Calculated properties

Calculations on the bond-breaking step MoF₆* → MoF₅* + fluorine adatom on molybdenum (110) with a preadsorbed CH₃ density of 3.6 nm⁻² (slab cell with a surface area of 1.12 nm²) with RPBE//rev-vdW-DF2 (remark: any barrier to entering the layer is left out; the saddle is mainly another motion than the bond's breaking; further bonds break past the saddle) yield an ETS relative to the gas-phase reactant of -1.18 eV.
Calculations on the bond-breaking step RhCl(CO)₂* → Rh(CO)₂* + Cl* on oxygen-precovered rhodium (211), 7.5 O nm⁻² (slab cell with a surface area of 1.07 nm²) with RPBE//rev-vdW-DF2 (remark: the barrier may be too high, as the path starts above the reactants' lowest state; the layer rearranges into a higher form than its reference, and a lower one may exist) yield an ETS relative to the gas-phase reactant of -0.80 eV.